Computed values

According to ωB97M-V//r²SCAN+rVV10, SiH(NMe2)3 adsorbed on bare Si(100), with buckled dimers (p(2×2)) (coverage 0.85 per nm², reacted: split into SiC4H13N2 (on Si) and C2H6N (on Si), 1 Si-N bond opened) (remark: the same calculation in r2SCAN+rVV10 missed its lab check; other products may be lower) has a reactive adsorption energy from the gas (negative if exothermic) of -3.53 eV.
According to r²SCAN-D4//ωB97X-D3(BJ), the gas-phase electron-impact dissociative ionization e + TaO(OH)3 → TaO(OH)2⁺ + OH + 2e (remark: not checked against measurements) has a 0 K thermochemical limit for the reaction of 13.18 eV.
According to harmonic transition-state theory on r²SCAN+rVV10//rev-vdW-DF2, CH3OH* → CH3O* + H* on the Si-terminated CoSi2(111) surface (remark: the same calculation in rev-vdW-DF2 missed its lab check on barriers) has a log10(kf/s⁻¹) at 200 °C of 10.6, a log10(kf/s⁻¹) at 300 °C of 10.9, a log10(kf/s⁻¹) at 400 °C of 11.2, a log10(k_rev/s⁻¹) at 300 °C, per site at unit coverages of 3.3 and a log₁₀ of the surface reaction probability per collision from the gas phase at 300 °C of -0.1.
At the r2SCAN level, Br replacing O (Br_O) in alpha-Al2O3 (spin state with total moment 1 μB for defect charge +2 and 0 μB for defect charge +1, metastable form of the defect at charge +1) (remark: one charge is never the lowest (negative U); such values missed their lab check) shows a reorganisation energy λ for q = +2, starting at the q = +1 equilibrium geometry of 0.80 eV, a Huang-Rhys parameter for charge state +2, from the relaxed geometry of charge state +1 of 14, an accepting-mode phonon energy ħΩ for charge state +2, along the +2/+1 configuration coordinate of 39 meV, a reorganisation energy λ for q = +1, starting at the q = +2 equilibrium geometry of 1.06 eV, a Huang-Rhys parameter for charge state +1, from the relaxed geometry of charge state +2 of 18 and an accepting-mode phonon energy ħΩ for charge state +1, along the +2/+1 configuration coordinate of 47 meV.
At the rev-vdW-DF2 level, Cu(CH3) adsorbate on the aluminum-terminated (001) face of θ-CuAl2 shows a shortest copper-copper bond from adsorbate to surface of 2.41 angstrom, a shortest interfacial Cu–Al bond, adsorbate Cu to surface Al of 2.56 angstrom, an internal Cu-C bond length of the adsorbate of 1.95 angstrom and an internal C-H bond length of the adsorbate of 1.10 angstrom.
According to r2SCAN, a Ga atom (bonded to 5 O; 3.92 Å from the defect) at an O vacancy holding two H (charge +2; as one H on metal and a hydroxyl; the missing O was bonded to 1 In and 2 Ga; nearest metals Ga at 1.6 Å, Ga at 2.0 Å, In at 2.6 Å, Ga at 3.2 Å and Ga at 3.3 Å) in amorphous phase of In-Ga-Zn-O with 1:4:1 cation stoichiometry (remark: such values missed their lab check; a learned potential made the glass) has a quadrupole interaction constant C_Q of the ⁷¹Ga nucleus of -9.8 MHz and a η (EFG) of 0.50.
At the HSE06 on r²SCAN geometries level, an O atom (bonded to 1 In and 2 Ga at 1.85 to 2.20 Å) in am-InGaZnO4 (undefected host, quenched structure no. 1) (remark: such values missed their lab check; a learned potential made the glass) shows a ¹⁷O quadrupolar coupling constant C_Q of 4.69 MHz.
At the transition-state theory on rev-vdW-DF2//r²SCAN+rVV10 level, tricarbonyl(cycloheptatriene)molybdenum adsorbed on Cu2O(100) with 5.6 bridging OH/nm² (model of native copper oxide) (supercell area 1.43 nm², p_gas = 10 Pa) (remark: not checked against measurements) shows a log10 θeq of the intact molecule at 250 °C, neglecting reactions of -7.5.
At the scalar-relativistic CCSD(T) level, a free pair of neutral chlorine and niobium atoms (lowest-energy state found, classical scattering from the repulsive branch, as a function of c.m. collision energy) (remark: not checked against measurements; less sure, as one determinant describes the pair poorly) shows a σm at 100 eV of 4.00 Å², a σm at 300 eV of 2.43 Å², a σm at 1000 eV of 1.21 Å² and a σm at 3000 eV of 0.581 Å².
According to RPBE//rev-vdW-DF2, the (210) surface of CoSi (space group P213) (outer planes as cut: Co/Si/Si/Co at depths of 0.0/0.1/0.2/0.3 Å) (remark: not checked against measurements) has a WF of 4.45 eV. Experimentally, CoSi (P213) has a work function of 4.87 eV (polycrystal).
According to r²SCAN+rVV10, Zr(NEtMe)4 adsorbed on amorphous SiO2 with 4.1 Si-CH3 per nm² (coverage 0.69 per nm², intact) (remark: one small patch, and a learned potential made the glass) has a Bader net charge on the adsorbed molecule or its fragments of 0.03 e and a vacuum-level change caused by the adsorbate of 0.09 eV.
According to r2SCAN, diffusion of the Fe_Ga-V_Ga complex in wurtzite GaN (path: the lowest for long-range travel within one plane, charge -3) (remark: a rival form or path lies close; not checked against measurements) has an activation volume for migration (positive when the barrier increases with pressure) of -2.8 Å^3.